Calculated properties

A surface Co atom (bonded to 9 Co, and to Al of the adsorbate; level with the adsorbate-free surface's top heavy atom; one of 3 alike) beside reacted AlMe3 (split into CH3Al (on Co) and 2 × CH3 (on Co)) on clean Co(0001) surface (at a coverage of 1.19/nm²) was studied in r2SCAN ΔSCF on r2SCAN+rVV10 geometries (remark: its lab check passed, but had no case like this; its calibration, in a metal, may not carry over; other products may be lower; about the mean of a spin-split line), where its core-level Co 2p3/2 binding energy (from the Fermi level, calibrated to one measured line) equals 778.37 eV.
A surface Co atom (bonded to 7 Si, and to C of the adsorbate; 0.4 Å below the adsorbate-free surface's top heavy atom) beside reacted EtCOOH (split into C3H5O (on Co and Si) and OH (on Si)) on Si-terminated bare CoSi<sub>2</sub>(111) surface (outermost trilayer Si-Co-Si) (at a coverage of 0.91/nm²) was studied in RPBE ΔSCF on r2SCAN+rVV10 geometries (remark: its lab check passed, but had no case like this; its calibration, in a metal, may not carry over; other products may be lower), where its core-level Co 2p3/2 binding energy (from the Fermi level, calibrated to one measured line) equals 778.97 eV.